First-principles data

DFT (PBE) gives the (100) surface of NiZrGe2 (No. 31) (3.9 Å thick film) a work function of 4.44 eV.

DFT (PBEsol) gives the (100) surface of B27 TiSi (12.9 Å thick film) a work function of 2.98 eV.

PET-OMAD-S (machine-learned potential) predicts that TaPt6GeSi (No. 174) has a VRH shear modulus G of 46.60 GPa, an isotropic Young's modulus in the Voigt–Reuss–Hill (VRH) scheme of 130.3 GPa, a stiffness matrix element C11 of 287.8 GPa, a stiffness matrix element C12 of 204.5 GPa, a stiffness matrix element C13 of 193.4 GPa and a stiffness matrix element C33 of 213.2 GPa.

HSE06@PBE predicts that the (100) surface of Al2GaN2As (No. 4) (10.3 Å thick film) has an ionization potential (IP) of 5.90 eV.

DFT (LDA) gives Si4Ge3C (No. 215) an electronic density of states near the Fermi level (within about 0.4 eV) of 0.083 states/eV per atom.

HSEsol gives BiNaAsBr (No. 160) a calculated electronic band gap of 1.16 eV.

DFT (LDA) predicts that Pt4Sn4S8Te3Se5 (No. 8) (remark: doubtful: it includes the strain energy of another functional's geometry) has an E_mix (ref. SnPtS2Se2 and SnPtS2Te2, both P3m1) of 17.48 meV per atom.

DFT (PBEsol) gives the (100) surface of GaMnNi2 (No. 139) (3.7 Å thick film) an average nearest-neighbor distance of 2.409 Å, a film thickness measured between the outermost atomic centers of 2.216 Å and a minimum interatomic distance of 2.405 Å.